First-principles data

crystal  space group  case  theory  remark  result
SrNi₂GaSi  P4/nmm  -  SevenNet-0 (machine-learned potential)  -  bulk modulus B_0 83 GPa
PtAu₃  R3̄m  -  DFT-PBEsol  -  density of electronic states g(E) within roughly 0.4 eV on either side of the Fermi level 0.390 states/eV per atom
HfVSe4  P-3m1  1 + 1 superlattice  r2SCAN+SOC  -  net magnetization 0.18 μB per atom
Po₃Bi₂  -  nanosheet, two stacked monolayers, same orientation, polonium above deeper-lying polonium  rev-vdW-DF2  doubtful: the gap is so narrow that the bands may be crossed or inverted  calculated energy band gap 0.12 eV
ordered HfRuSi₀.₅Ge₀.₅  P6̄m2  superlattice, 1/1 stacking  hybrid DFT (HSE06)  -  cell volume per atom 16.2 Å^3/atom
LaCoGe₂Si  I4mm  -  HISS+SOC  -  calculated energy band gap 0.00 eV
La₂PdPtGa₂N₂  P4̄m2  superlattice, 1/1 stacking  hybrid DFT (HSE06)  -  calculated energy band gap 0.00 eV
Ce₂AgAuGe₂  P3m1  superlattice, 1/1 stacking  PET-OMat-S (machine-learned potential)  -  Hill-averaged shear modulus G_H 37.10 GPa; VRH Young's modulus 94.25 GPa; highest Gamma-point phonon wavenumber of the calculated cell 192.9 cm-1; VRH Poisson's ratio 0.270; v_L (polycrystal) 3.664 km s⁻¹; v_t (polycrystal) 2.056 km s⁻¹
Ni₂Pd₂Si  Cmmm  superlattice, 3/3 stacking  DFT (r2SCAN)  -  ρ 8.902 g/cm3; mean nearest-neighbour distance 2.326 Å; lattice parameter a 3.776 Å; unit-cell parameter b 9.744 Å; unit cell dimension c 10.90 Å; average nearest-neighbor distance around Pd (CN = 2) 2.402 Å
Ta4VW  Pmmm  1 + 1 superlattice  hybrid DFT (HSE06)  -  density of electronic states g(E) within roughly 0.4 eV on either side of the Fermi level 0.963 states/eV per atom
ScZr₃P₂  I4mm  -  DFT-PBEsol  -  density of electronic states g(E) within roughly 0.4 eV on either side of the Fermi level 0.574 states/eV per atom
Nb₃TaTiMo₂  R3̄m  superlattice, 2/2 stacking  PET-OMat-S (machine-learned potential)  -  cell volume per atom 17.3 Å^3/atom